Simulation summary

According to r2SCAN+D3(BJ), BeCdZn$_4$S$_2$TeSe$_3$ [#1] (remark: doubtful: it includes the strain energy of another functional's geometry) has a ΔE$_{mix}$ vs. C2 Be$_2$Zn$_4$S$_2$TeSe$_3$ and C2 Cd$_2$Zn$_4$S$_2$TeSe$_3$ of -8.600 meV/atom.